Simulation summary

r2SCAN run on an O vacancy near the interface of HfO2/SiO2 on Si0.75Ge0.25(001) strained to Si, 2.6 Å into the amorphous SiO2 from interface 1, the upper (001) face of Si0.75Ge0.25 against SiO2, total charge 0, reaction: among the atoms of Si-Si + H2, a step that breaks H-H and forms Hf-O, Si-H and Si-H (remark: one path at one site in one model; a more direct path may be much lower; not checked against measurements) finished: reverse barrier = 3.86 eV
r2SCAN run on InGaZnO₄ (amorphous, low density, 5.53 g/cm³), O atom (bonded to 2 In and 2 Ga; 3.94 Å from the defect) at an O vacancy holding one H (charge -1; as H on metal; the missing O was bonded to 1 In and 2 Zn; nearest metals Zn at 1.2 Å, In at 1.9 Å, Zn at 2.1 Å, Ga at 3.1 Å and Zn at 3.7 Å) (remark: such values missed their lab check; a learned potential made the glass; metals trap two of the electrons, and in HSE06 such forms are almost never as stable as charge +1; includes a lasting rearrangement of the glass) finished: quadrupole coupling C_Q of ¹⁷O = -2.43 MHz, field-gradient asymmetry η = 0.81
r2SCAN run on monoclinic zirconium oxide, carbon diffusing interstitially, path: the lowest for long-range travel along one line, charge +4 (remark: a rival form or path lies close; not checked against measurements) finished: migration barrier at a hydrostatic volume change of -1.5% = 0.493 eV, migration barrier at a hydrostatic volume change of +1.5% = 0.961 eV, migration barrier at -2% biaxial strain in the (001) plane = 1.072 eV, migration barrier at +2% biaxial strain in the (001) plane = 0.584 eV, migration barrier at -1% strain under uniaxial stress along [100] = 0.532 eV, migration barrier at +1% strain under uniaxial stress along [100] = 0.985 eV
r2SCAN+rVV10 run on SiMe3Cl adsorbed on bare Ir(111), coverage 0.98 per nm², reacted: split into SiC3H9 (on Ir) and Cl (on Ir), 1 Si-Cl bond opened (remark: this method missed its lab check; other products may be lower) finished: reactive adsorption energy from the gas (negative if exothermic) = -1.43 eV
PBE0-D3(BJ)//ωB97X-D3(BJ) run on gas-phase dissociative electron attachment e⁻ + SiF3(NHtBu) → SiF2(NHtBu)⁻ + F (remark: not checked against measurements) finished: thermochemical threshold energy at 0 K = 5.17 eV
r2SCAN ΔSCF on r2SCAN+rVV10 geometries run on bare a-Al₂O₃, surface Al atom (bonded to 4 O, and to Cl of the adsorbate; 1.0 Å below the adsorbate-free surface's top heavy atom) beside intact adsorbed HfCl4, 0.90 nm⁻² coverage (remark: its lab check passed, but had no case like this; one small patch, and a learned potential made the glass; at best metastable, as a reacted form is lower) finished: core-level Al 2p3/2 binding-energy shift (relative to the substrate's own line) = 0.56 eV, initial-state part of the Al 2p3/2 shift (relative to the substrate's own line) = 0.64 eV, final-state (screening) part of the Al 2p3/2 shift (relative to the substrate's own line) = -0.08 eV
ωB97M-V//ωB97X-D3(BJ) run on gas-phase dissociation AuMe2(PMe3)⁻ (in loosely held pieces) → AuMe2⁻ + PMe3 (remark: not checked against measurements) finished: dissociation energy at 0 K = 0.43 eV
PW6B95-D3(BJ)//ωB97X-D3(BJ) run on gas-phase reaction CoCp(CO) + SiH3NHSiH3 → CoH(N(SiH3)2)Cp(CO), second reactant: a molecular model of an imide bridge; surface modeled: silicon nitride (remark: not checked against measurements) finished: reaction enthalpy at 298 K = 34.9 kJ/mol
B2GP-PLYP-D3(BJ)//ωB97X-D3(BJ) run on gas-phase dissociative ionization e⁻ + MoCl2(NMe2) → MoCl2⁺ + NMe2 + 2 e⁻ (remark: not checked against measurements) finished: thermochemical threshold energy at 0 K = 12.11 eV
PBE0-D3(BJ)//ωB97X-D3(BJ) run on gas-phase DEA reaction InFI + e⁻ → InF⁻ + I (remark: not checked against measurements) finished: thermochemical threshold energy at 0 K = 0.57 eV
DD-RSH-CAM run on CuAu-ordered GaAlAs₂ (space group P4̄m2, no. 115), substitutional scandium impurity at the gallium site, atomically ordered alloy finished: only stable charge = 0.00 e
r2SCAN+rVV10//rev-vdW-DF2 run on CF₄* on Rh(111) (remark: the same calculation in rev-vdW-DF2 missed its lab check; the slab's lower magnetic state isn't used) finished: adsorption energy (negative if bound) = -0.25 eV, formation energy (against HF(g), CH4(g) and H2(g)) = 2.28 eV
rev-vdW-DF2//r2SCAN+rVV10 run on amorphous AlF3, reaction AlCl* + F* + SiCl4(g) → AlCl2* + SiFCl3(g) at a top Al atom (originally bonded to 5 F), 1.39 nm² cell (remark: not checked against measurements; one site of one small amorphous model) finished: reaction energy of the ligand's uptake = -0.04 eV
r2SCAN+rVV10 run on shorted Hf₀.₅Zr₀.₅O₂-based FeCAP (Pca21 phase, (111) orientation) with Rh(111) electrodes, 4 cation planes thick, ordered alloy, fcc Rh strained to fit the film, abrupt single-domain model, polarization counted from cubic fluorite, at the interface that the polarization points toward (remark: not checked against measurements) finished: areal density of contacts from the film's O to the electrode's Rh = 6.6 per nm², shortest length of contacts from the film's O to the electrode's Rh = 2.02 Å, mean length of contacts from the film's O to the electrode's Rh = 2.06 Å, areal density of contacts from the film's Zr to the electrode's Rh = 17.7 per nm², shortest length of contacts from the film's Zr to the electrode's Rh = 2.86 Å, mean length of contacts from the film's Zr to the electrode's Rh = 3.35 Å
r2SCAN + a Boltzmann size-effect model run on orthorhombic Nb₂B₃ (space group Cmcm, no. 63), (110) surface orientation, [001] transport direction, no grain boundaries, purely diffuse surface scattering (remark: not checked against measurements; its bulk resistivity comes from a calculation that missed its lab check) finished: square-wire resistivity at 295 K (5 nm wide) = 23.7 μΩ cm, square-wire resistivity at 295 K (10 nm wide) = 16.2 μΩ cm, square-wire resistivity at 295 K (20 nm wide) = 12.3 μΩ cm
transition-state theory on ωB97M-V//r2SCAN+rVV10 run on a-SiO₂ (4.1 OH/nm²), (2,4-dimethylpentadienyl)(ethylcyclopentadienyl)ruthenium adsorbed on a full inhibitor layer of butylphosphonic acid (bound by BuPO3H2 + OH* → PC4H10O3* + H2O; 3.4 per nm²), less one molecule per cell,, in-plane cell area 1.45 nm², pressure of the gas 10 Pa (remark: not checked against measurements; one patch of a glass that a learned potential made; the slab has a lower form; with estimated vibrations) finished: log10 of the equilibrium fractional coverage by the intact molecule, ignoring reactions (250 °C) = -5.6
rev-vdW-DF2 run on Al(Me-amd)(CH₃)₂* → Al(Me-amd)(CH₃)* + CH₃* on the Al/Sc-terminated Al₃Sc(111) surface, Me-amd: N,N'-dimethylacetamidinate (remark: this method missed its lab check) finished: activation barrier from the adsorbed reactant = 0.56 eV, energy of the transition state relative to the gas-phase reactant = -0.76 eV
rev-vdW-DF2 run on reaction Ru(C2H5)Cp(CO)2(g) + 2 CH3CH2OH(g) → Ru(s) + 2 CH3CHO(g) + 7/2 C2H4(g) + 2 CO(g) (remark: this method missed its lab check, putting depositions too far uphill) finished: electronic reaction energy = 4.31 eV, reaction free energy with each gas at 1 bar (200 °C) = 0.42 eV, reaction free energy with each gas at 1 bar (300 °C) = -0.30 eV, reaction free energy with each gas at 1 bar (400 °C) = -1.00 eV
r2SCAN + SOC + Boltzmann transport with a constant mean free path run on orthorhombic SrCa₂In₂Ge (space group Cmcm, no. 63), r2SCAN-relaxed structure, a < b < c (remark: not checked against measurements) finished: transverse orbital magnetoresistance Δρ/ρ (averaged over three axes, with field times mean free path at 100 T nm) = 1.8 %, transverse orbital magnetoresistance Δρ/ρ (averaged over three axes, with field times mean free path at 1000 T nm) = 61 %, longitudinal orbital magnetoresistance Δρ/ρ (averaged over three axes, with field times mean free path at 100 T nm) = 0.40 %, longitudinal orbital magnetoresistance Δρ/ρ (averaged over three axes, with field times mean free path at 1000 T nm) = 12 %
LDA on r2SCAN+rVV10 geometries run on a free-standing (110) film of 6 cation layers cut from tetragonal (P42/nmc) HfO2, indexed on a 3.6 × 3.6 × 5.2 Å cell, with 4 H2O taken up on each face per 26 Å² cell (remark: the same calculation in r2SCAN+rVV10 missed its lab check; the bare film was held to its symmetry) finished: energy change from the bare film (per H2O taken up, negative if favorable) = -1.695 eV
r2SCAN with HSE06 band edges run on β-gallia (space group C2/m, no. 12), substitutional vanadium impurity at the gallium site, Wyckoff letter i, multiplicity 4, bonded to 6 O, mean bond length 2.00 Å (remark: this method missed its lab check on levels) finished: zero phonon line (hole capture at charge 0) = 2.71 eV, relaxation energy (hole capture at charge 0) = 0.89 eV, mean phonon energy (hole capture at charge 0) = 78 meV, lower bound on the Huang Rhys factor (hole capture at charge 0) = 11.3, classical barrier to nonradiative capture (hole capture at charge 0) = 0.94 eV, emission width at 300 K (hole capture at charge 0) = 0.65 eV
rev-vdW-DF2//r2SCAN+rVV10 run on clean (110) surface of GaAs, reaction Ga(CH3)3(g) → Ga(CH3)2* + CH3* (dissociative adsorption; Ga(CH3)2 goes to the As atom and CH3 to the Ga atom) at two bonded surface atoms (bare Ga and bare As), lateral cell area of 1.35 nm² (remark: not checked against measurements) finished: reaction energy (from the separated reactants to the product) = -1.14 eV
r2SCAN+rVV10 run on tetragonal (P42/nmc) Hf0.5Zr0.5O2 with Al on 6.25% of the cation sites and compensating vacancies on 1.56% of the O sites, clamped to the polar phase's (111) plane at +1% biaxial strain, in its own lowest orientation, one quasi-random Hf15Zr15Al2O63 cell (remark: not checked against measurements; the tetragonal cell is distorted, and is tetragonal only on average) finished: mean optical permittivity = 4.79
transition-state theory on r2SCAN+rVV10 run on bare Pt(111), HfCl4 adsorbed on a full inhibitor layer of (dimethylamino)trimethylsilane (bound by SiMe3(NMe2) → SiC5H14N* + ½ H2; 1.8 per nm²), 1.67 nm² cell (remark: not checked against measurements; it binds more strongly between the inhibitors; rates may be too high at low temperature; with estimated vibrations) finished: Arrhenius activation energy of molecular desorption (250 °C) = 0.40 eV, log10 of the prefactor of molecular desorption in s⁻¹ (250 °C) = 16.5, log10 of the rate constant of molecular desorption in s⁻¹ (150 °C) = 11.7, log10 of the rate constant of molecular desorption in s⁻¹ (250 °C) = 12.6
transition-state theory on r2SCAN+rVV10 run on one Mo atom adsorbed on Ta(110) containing 25 at.% Mo in the topmost layer (remark: not checked against measurements; the added element's arrangement is assumed) finished: rate per path of hopping in the easiest direction (25 °C) = 7.2e-07 s⁻¹, rate per path of hopping in the easiest direction (100 °C) = 0.0040 s⁻¹, rate per path of hopping in the easiest direction (250 °C) = 74 s⁻¹, rate per path of hopping in the easiest direction (400 °C) = 17000 s⁻¹
r2SCAN+rVV10 run on initially bare W(110), after adsorbing 4.7 F per nm², reaction F(g) → F(surface), 0.85 nm² cell (remark: this method missed its lab check) finished: mean reaction energy (from zero up to this coverage) = -5.05 eV
r2SCAN+rVV10 run on pristine C54 TiSi₂(001), surface Ti atom (bonded to H and 8 Si, and to Si of the adsorbate; level with the adsorbate-free surface's top heavy atom) beside intact adsorbed trisilylamine, 0.64 nm⁻² coverage (remark: the thin slab distorts; the surface is metastable, as it has a lower form; at best metastable, as a reacted form is lower; a bond of the surface opens) finished: bond length Ti-H = 1.88 Å, shortest bond length Ti-Si = 2.56 Å, longest bond length Ti-Si = 2.93 Å, bond length Ti-Si (to the adsorbate) = 2.63 Å
harmonic transition-state theory on optB88-vdW//rev-vdW-DF2 run on the reaction CpH* → (Cp)* + H* on Al/Co-terminated CoAl(110) (remark: the same calculation in rev-vdW-DF2 missed its lab check on barriers) finished: log10 of the forward rate constant in s⁻¹ (200 °C) = 6.4, log10 of the forward rate constant in s⁻¹ (300 °C) = 7.7, log10 of the forward rate constant in s⁻¹ (400 °C) = 8.6, log10 of the backward rate constant in s⁻¹ (300 °C, per site at unit coverages) = 5.3, log10 of the reaction probability per collision from the gas (300 °C) = 0.0
r2SCAN run on amorphous In-Ga-Zn-O (In:Ga:Zn = 4:1:1), Ga atom (neighbours O at 1.83, 1.84 and 1.91 Å; H at 1.57 Å; nearest metal Ga at 2.98 Å; 1.57 Å from the defect) at an O vacancy holding one H (charge -1; as H on metal; the missing O was bonded to 2 In and 1 Ga; nearest metals In at 1.7 Å, In at 1.8 Å, In at 2.1 Å, In at 3.0 Å and In at 3.6 Å) (remark: such values missed their lab check; a learned potential made the glass; it may ionize in a larger cell; metals trap two of the electrons, and in HSE06 such forms are almost never as stable as charge +1) finished: quadrupole coupling C_Q of ⁷¹Ga = 18.8 MHz, field-gradient asymmetry η = 0.79
transition-state theory on RPBE run on a single Ru adatom at an A step (with a square microfacet) of fcc Co(111) (remark: the same calculation in r2SCAN+rVV10 missed its lab check on barriers; only a scale, as the barrier is under 3 kT) finished: rate per path of hopping on the terrace (25 °C) = 1.2e+11 s⁻¹, rate per path of hopping on the terrace (100 °C) = 2.1e+11 s⁻¹, rate per path of hopping on the terrace (250 °C) = 3.9e+11 s⁻¹, rate per path of hopping on the terrace (400 °C) = 5.6e+11 s⁻¹
r2SCAN molecular dynamics run on cubic MgO (magnesia) (space group Fm3̄m, no. 225), struck Mg lattice atom, 184-atom simulation box at 0 K, 6 bonded O neighbours, knock-on along [-1 -0.15 0.14] at 12° to the direction towards one of them, O atom 2.0 Å forward along the recoil axis and 0.4 Å off it finished: farthest excursion of the struck atom (after a recoil of 11.9 eV) = 0.99 Å, farthest excursion of the struck atom (after a recoil of 17.2 eV) = 1.14 Å, farthest excursion of the struck atom (after a recoil of 24.8 eV) = 1.35 Å, farthest excursion of the struck atom (after a recoil of 35.7 eV) = 1.66 Å, farthest excursion of the struck atom (after a recoil of 42.8 eV) = 1.85 Å, farthest excursion of the struck atom (after a recoil of 51.4 eV) = 2.07 Å
harmonic transition-state theory on optB88-vdW//rev-vdW-DF2 run on AlClI₃(ads) → AlI₃(ads) + Cl(ads) on Al-terminated γ-TiAl(110) (remark: the same calculation in rev-vdW-DF2 missed its lab check on barriers; a bond is so stretched that an adsorbate may be little more than its pieces; the saddle has no imaginary mode on a rigid slab; a reactant or product has no intact minimum; further bonds break past the saddle) finished: log10 of the forward rate constant in s⁻¹ (200 °C) = 11.9, log10 of the forward rate constant in s⁻¹ (300 °C) = 12.0, log10 of the forward rate constant in s⁻¹ (400 °C) = 12.0